NaCl-type AlN with 8.33% Ca and 8.33% Hf substitution on the cation sublattice, unstressed, disorder represented by a single Al40Ca4Hf4N48 quasirandom cell by HSE06 on r²SCAN+rVV10 geometries (remark: the same calculation in r2SCAN+rVV10 missed its lab check) -> relative energy with respect to the wurtzite phase 274.0 meV per formula unit